DFT results

- 4H-SiC (P63mc), interstitial Co, 4H polytype, charge +1, spin 1, about C3v symmetry, nucleus: Si with 4 C at 1.81 to 1.98 Å and 1 Co at 2.12 Å, 2.12 Å from the atom with the most spin, mean of 3 alike: DD-PBE0 on HSE06 geometries (remark: the isotropic part lacks core polarization) ²⁹Si isotropic hyperfine coupling constant 4.56 MHz, anisotropic HF interaction constant b for ²⁹Si (defined by A∥ = a + 2b) 0.82 MHz
- wurtzite GaN with Sc on 16.7% of the cation sites, stress-free, one quasi-random Ga40Sc8N48 cell, uniform polarization reversal through the layered hexagonal structure: r2SCAN meta-GGA (remark: not checked against measurements) polarization reversal barrier 345.3 meV per formula unit, E_reversed − E_initial (dopants fixed in place) 0.3 meV per formula unit
- gaseous AuI, name: gold monoiodide: B2GP-PLYP-D3(BJ)//ωB97X-D3(BJ) (remark: not checked against measurements) electron affinity E(optimized neutral) − E(optimized anion) 2.06 eV
- substitutional N on the O site in amorphous Ga-Zn-O (Ga:Zn = 1:1), at an O site with original bond lengths of 1.84 and 1.86 Å (Ga–O) and 1.94 Å (Zn–O): HSE06 (relaxed in HSE06) (remark: a learned potential made the glass; not checked against measurements, and a related check on crystals missed; one site in one model) reaction energy E_r for occupying the vacant O site from ½N2 (charge state going from 0 to -1, electron chemical potential at the CBM, negative if downhill) 0.30 eV, reaction energy E_r for occupying the vacant O site from ½N2 (charge state going from +2 to -1, electron chemical potential at the CBM, negative if downhill) -0.89 eV
- pristine freestanding hexagonal SiO2 bilayer with one H2S molecule on it: transition-state theory on r²SCAN+rVV10 (remark: not checked against measurements; rough, by a factor of ten or more; no tunnelling) log10(k/s⁻¹) for crossing the permeation barrier, per pore, from the gas at 1 bar and 25 °C -31.9, log10 of the frequency factor in s⁻¹ for passage through a single pore from the gas at 1 bar, 25 °C 2.6, log10(k/s⁻¹) for crossing the permeation barrier, per pore, from the gas at 1 bar and 400 °C -11.8, log10 of the frequency factor in s⁻¹ for passage through a single pore from the gas at 1 bar, 400 °C 3.4
- gas-phase dissociative ionization e⁻ + InCpMe → InMe⁺ + Cp + 2 e⁻: B2GP-PLYP-D3(BJ)//ωB97X-D3(BJ) (remark: not checked against measurements) E_th (thermochemical, 0 K) 8.57 eV
- O-deficient site (V_O) with added N close to the a-Al2O3/a-InGaZnO4 interface, in the amorphous InGaZnO4, 1.6 Å away from interface 2: HSE06 hybrid DFT (remark: one site in one model) spin-only total magnetic moment of the supercell, charge state +2 1 μ_B, d_min of the N atom (bond to O, q = +2) 1.358 Å, atomic charge of N in the intrinsic atomic orbital basis, charge state +2 -0.65 e, largest Hirshfeld-projected spin on any one atom, an N atom, charge state +2 0.65 μ_B
- a vacancy of Bi in free-standing monolayer BiOCl: HSE06 hybrid DFT (remark: the same atoms are lower as another defect; such values missed their lab check) acceptor ionization energy (−1/0) 0.90 eV, E_c − ε(−1/0) 2.87 eV, ε(0/-1) − E_vac -7.28 eV
- BPSG oxide with atomic ratios B/Si = 3/14 and P/Si = 2/14 (simulation cell Si28B6P4O75), reaction B-O + HF → B-F + H-O of one molecule with one B-O bond, one representative 1.36 Å B–O bond in a 127° B–O–Si linkage, with 3 O ligands on the attacked B and 1 B and 1 Si on the leaving O: rev-vdW-DF2 on r²SCAN+rVV10 geometries (remark: not checked against measurements; the glass is a bond-switching model) energy of the pre-reaction complex relative to the gas-phase molecule and the bare glass -0.60 eV
- non-crystalline silicon oxycarbide containing 9 atom % C but no H (simulation cell Si42C10O64), reaction Si-C + H2 → Si-H + H-C of one molecule with one Si-C bond, attack at Si with 2 O and 2 C nearest neighbors, breaking a typical 1.89 Å bond to C, which has 4 Si neighbors and bond angles of 84°, 103° and 112° with that bond: transition-state theory on r²SCAN+rVV10 (remark: not checked against measurements; the glass is a bond-switching model; other bonds change too; may be several orders of magnitude too high; no tunnelling or back reaction) log10 of the reaction rate constant k in s⁻¹ at 25 °C, starting from the molecular precursor state beside the bond -36.4, log₁₀ k_eff (effective rate per bond in s⁻¹, equilibrium with 1 bar gas, 25 °C) -47.0
- the gas-phase reaction SeH(vinyl) → SeH + vinyl: a collision-limit estimate on CCSD(T)//PBE0-D3(BJ) (remark: not checked against measurements) log10 of an upper bound on the high-pressure rate constant in s⁻¹ at 200 °C -15.7, log10 of an upper bound on the high-pressure rate constant in s⁻¹ at 300 °C -9.9, log10 of an upper bound on the high-pressure rate constant in s⁻¹ at 400 °C -5.8
- pair of neutral Ne and Na atoms in vacuum, ΔE = E_pair − ΣE_atom, lowest electronic state identified: scalar-relativistic MP2 (remark: not checked against measurements) pair interaction energy at an interatomic distance of 0.1 Å 8369.2 eV, pair interaction energy at an interatomic distance of 0.125 Å 5875.7 eV, pair interaction energy at an interatomic distance of 0.15 Å 4343.3 eV, pair interaction energy at an interatomic distance of 0.2 Å 2630.4 eV, pair interaction energy at an interatomic distance of 0.25 Å 1712.7 eV, pair interaction energy at an interatomic distance of 0.3 Å 1148.7 eV
- amorphous 2:2:1 indium-gallium-zinc oxide, Ga atom (bonded to 6 O; 3.16 Å from the defect) at interstitial H (charge +1; as a hydroxyl; nearest metals Ga at 2.4 Å, Zn at 2.6 Å, In at 2.7 Å, Ga at 2.8 Å and In at 2.9 Å): HSE06 on r²SCAN geometries (remark: such values missed their lab check; a learned potential made the glass) C_Q(⁷¹Ga) -3.1 MHz
- gaseous Si(OMe)2(OiPr), name: isopropoxodimethoxosilicon: ωB97X-D3(BJ) Hirshfeld partial charge on silicon 0.40 e, Hirshfeld q(OMe) per ligand -0.14 e, isopropoxide ligand charge (Hirshfeld) -0.12 e, Hirshfeld spin population on the Si atom 0.70, spin population on each methoxido ligand from Hirshfeld analysis 0.1, isopropoxide Hirshfeld spin population 0.10
- the gas-phase protolysis Ir(CH2CHCH2)(CO)3 + HI → IrI(CO)3 + CH3CHCH2: transition-state theory with Eckart tunneling on r²SCAN-D4//ωB97X-D3(BJ) (remark: the same calculation in ωB97M-V missed its lab check on rates; part of the path wasn't followed, so the barrier may be higher) log10 of the bimolecular rate constant in cm³/(molecule·s) at 100 °C (high-pressure limit) -15.1, log10 of the bimolecular rate constant in cm³/(molecule·s) at 200 °C (high-pressure limit) -14.7, log10 of the bimolecular rate constant in cm³/(molecule·s) at 300 °C (high-pressure limit) -14.5, log10 of the bimolecular rate constant in cm³/(molecule·s) at 400 °C (high-pressure limit) -14.3
- cubic CdS (cadmium sulphide) (F-43m, #216), extrinsic (extra-plane) stacking fault on (111): LDA on r²SCAN geometries (remark: not checked against measurements) fault energy per unit area -4.6 mJ/m²